Computed values

oxygen vacancy near the a-SiO2/a-InGaZnO4 interface (model 2) (1.2 Å into the amorphous InGaZnO4 from interface 1, total charge +1, reaction: H in the O vacancy → the vacancy + H on a nearby anion) was studied in HSE06 hybrid DFT (remark: one path at one site in one model; not checked against measurements), where its activation energy of the forward reaction equals 1.33 eV.